Calculated properties

When Cs<sub>3</sub>RbS<sub>2</sub> [P-4m2] (at p = 0.5 GPa) is calculated with LDA, the volume is 38.5 Å³/atom.
When TiMoS<sub>4</sub> [R3m] (uniaxial strain ∥ [1-100]: -0.8%) is calculated with HSE06+D3(BJ), the volume is 17.1 Å³/atom.